Task: estimate the MACE-MPA-0+D3(BJ) (machine-learned potential) result for trigonal WMo3S4Se4 (P3m1) ((0001) in-plane biaxial strain of -2%).
Answer: energy relative to the unstrained cell 14.13 meV/atom and mean in-plane stress, positive in tension -6.205 GPa

Task: estimate the r2SCAN+D3(BJ) result for hexagonal H2CdO2 ((0001) in-plane biaxial strain of -1%).
Answer: energy relative to the unstrained cell 1.152 meV/atom and mean in-plane stress, positive in tension -1.576 GPa

Task: estimate the PBEsol result for alpha-LiAlO2 (R-3m) ((11-20) in-plane biaxial strain of -0.5%).
Answer: energy relative to the unstrained cell 0.443 meV/atom and mean in-plane stress, positive in tension -1.761 GPa

Q: What does PET-OMat-S+D3(BJ) (machine-learned potential) give for tetragonal BaTiO3 (P4mm) ((110) in-plane biaxial strain of -0.8%)?
A: The energy relative to the unstrained cell is 1.375 meV/atom and the mean in-plane stress, positive in tension is -2.148 GPa.

Q: What does r2SCAN give for NaNbO3 (R3m) (-1.5% biaxial strain in the (0001) plane)?
A: The energy relative to the unstrained cell is 5.022 meV/atom and the mean in-plane stress, positive in tension is -4.370 GPa.

Task: estimate the PBE result for rhombohedral Pb2ZrSnO6 (R3m) (-2.25% axial strain along [0001] at fixed cross-section) (remark: doubtful).
Answer: energy relative to the unstrained cell 4.876 meV/atom

Q: What does PET-OMAD-S (machine-learned potential) give for a two-dimensional crystal of W2S3Se (uniaxial strain of +1% parallel to the shortest primitive vector)?
A: The energy relative to the unstrained cell is 1.242 meV/atom and the uniaxial stress, positive in tension is 1.308 N/m.

Q: What does PET-OMat-S+D3(BJ) (machine-learned potential) give for triclinic Ba4Hf3ZrS12 (P-1) (-3% strain applied along the [001] axis)?
A: The energy relative to the unstrained cell is 8.127 meV/atom and the uniaxial stress, positive in tension is -3.716 GPa.

Q: What does PBEsol give for tetragonal SiGeO4 (I41md) (+1% strain applied along the [001] axis)?
A: The energy relative to the unstrained cell is 1.353 meV/atom and the uniaxial stress, positive in tension is 4.903 GPa.

Task: estimate the r2SCAN+D3(BJ) result for trigonal In8TeS3Se4 (P3m1) (-1% strain applied along the [1-100] axis).
Answer: energy relative to the unstrained cell 0.573 meV/atom and uniaxial stress, positive in tension -0.620 GPa

Task: estimate the MACE-MPA-0 (machine-learned potential) result for tetragonal Pt2CuAl6 (I4/mmm) ((001) in-plane biaxial strain of -0.75%).
Answer: energy relative to the unstrained cell 0.736 meV/atom and mean in-plane stress, positive in tension -0.925 GPa

Task: estimate the MACE-MPA-0 (machine-learned potential) result for Mg3CdZn2O6 (Cm) (-1.5% uniaxial strain along [010]).
Answer: energy relative to the unstrained cell 1.026 meV/atom and uniaxial stress, positive in tension -1.713 GPa